Calculated properties

rev-vdW-DF2//r2SCAN+rVV10 run on OH-terminated amorphous SiO₂ (4.1 OH nm⁻²), Mo(CO)6 adsorbed on a full inhibitor layer of butanoic acid (bound by nPrCOOH + OH* → C4H7O2* + H2O; 3.4 per nm²), less one molecule per cell,, 1.45 nm² cell (remark: not checked against measurements; one patch of a glass that a learned potential made; the slab has a lower form) finished: adsorption energy of the intact molecule, negative when bound = -0.62 eV
optB88-vdW on rev-vdW-DF2 geometries run on TiO₂(101) (anatase, clean surface), ordered monolayer of the carboxylic acid C7H6O2 (R-COOH → RCOO* + H*, R = phenyl, H* on a surface anion), 2.58 molecules per nm², 1 per cell (remark: not checked against measurements) finished: energy of reaction per attached molecule starting from the unfunctionalised substrate and the gas (negative if downhill) = -1.76 eV
PBEsol run on the Σ3 (774)/(558)[1-10] asymmetric tilt grain boundary in bcc W (remark: the same calculation in r2SCAN missed its lab check) finished: interfacial energy of the grain boundary = 2.385 J/m^2
ωB97X-D3(BJ) run on gaseous Ga(allyl)2⁺, singlet, cation of: bis(allyl)gallium finished: E_ZPE = 3.834 eV
RPBE//rev-vdW-DF2 run on reaction Ir(EtCp)(cod)(g) + 30 H2O(g) → Ir(s) + 15 CO2(g) + 81/2 H2(g), cod: 1,5-cyclooctadiene (remark: this method missed its lab check, putting depositions too far uphill) finished: ΔE_elec of reaction = 12.60 eV, ΔG at 200 °C with each gas at 1 bar = -7.39 eV, ΔG at 300 °C with each gas at 1 bar = -10.06 eV, ΔG at 400 °C with each gas at 1 bar = -12.83 eV
transition-state theory on HSE06//r2SCAN+rVV10 run on single Au adatom on Si(100)-(2×1):H (1 H per Si dimer atom) (remark: the same calculation in r2SCAN+rVV10 missed its lab check on barriers; the prefactor is assumed, and may be tenfold off) finished: hopping rate per path in the easiest direction at 25 °C = 0.029 s⁻¹, hopping rate per path in the easiest direction at 100 °C = 27 s⁻¹, hopping rate per path in the easiest direction at 250 °C = 74000 s⁻¹, hopping rate per path in the easiest direction at 400 °C = 6.3e+06 s⁻¹
PBEsol run on perovskite CaTiO3, stress-free, space group Pnma, pseudocubic axes a ≤ b ≤ c, single domain at 0 K and fixed strain (remark: the same calculation in r2SCAN+rVV10 missed its lab check; the soft mode is very sensitive to the pseudopotentials; its symmetry isn't settled; r2SCAN+rVV10 overestimates undoped CaTiO3's permittivity) finished: relative permittivity εr in the c direction from the D–E chord between ±1 MV/cm = 208, induced polarization along c at 1 MV/cm = 18.33 μC cm⁻², dielectric energy density at an applied field of 1 MV/cm in the c direction = 5.11 J/cm³
ωB97M-V/SMD//B3LYP-D4 run on N(CH₃)₄⁺-assisted Ge–Si cleavage by aqueous OH⁻ in the Ge(SiH₃)(OH)₂-SiH₃ model of SiGe, 3 further explicit waters, etchant at 1 mol/L, its parts already together, associative path (remark: this method missed its lab check) finished: electronic energy of the product complex relative to the isolated reactants = -78.2 kJ mol⁻¹
HSE06 run on 6R-CaGe₂, r2SCAN structure finished: ρ₀λ product along a (constant mean free path approximation) = 98.7 ×10⁻¹⁶ Ω m², product of bulk resistivity and electron mean free path for current along c, with constant mean free path = 126 ×10⁻¹⁶ Ω m², resistivity-mean free path product ρλ in the constant-λ approximation (from the orientationally averaged conductivity) = 106 ×10⁻¹⁶ Ω m²
PBE0-D3(BJ)//ωB97X-D3(BJ) run on gas-phase dissociative electron attachment e⁻ + TiF4(PMe3) → TiF4⁻ + PMe3 (remark: not checked against measurements) finished: thermochemical threshold at 0 K = -0.85 eV
r2SCAN+rVV10 run on unsupported (110) thin film of fluorite-structured CeO₂ (Fm-3m) with 5 cation layers, bare (remark: not checked against measurements) finished: in-plane surface stress τ in the direction of the 5.43 Å cell vector (positive in tension) = -0.38 N/m, τ⊥ (surface stress normal to the 5.43 Å cell edge, tension positive) = 3.76 N/m, absolute value of the shear surface stress τxy with x parallel to the 5.43 Å lattice vector = 0.01 N/m
LC-ωPBE-D3(BJ)/SMD//B3LYP-D4 run on the aqueous cleavage of the Zn-O bond of Zn(OH)(H2O)2-OGa(OH)2(H2O) (a cluster model of an oxide of In, Ga, Zn or Sn, such as IGZO or ITO) by oxalic acid, 3 further explicit waters, etchant at 1 mol/L, a path on which the metal first binds the new group (remark: this method missed its lab check; in ωB97M-V/SMD it lies below a neighboring minimum, so is no barrier from that side; a structure keeps a stray imaginary mode; includes the metal's uptake of water; the metal may hold too few waters; forms with a further bridge, which can be much lower, were left out) finished: TS3 free energy referenced to the free reactants (H transfer, 25 °C) = -62.1 kJ mol⁻¹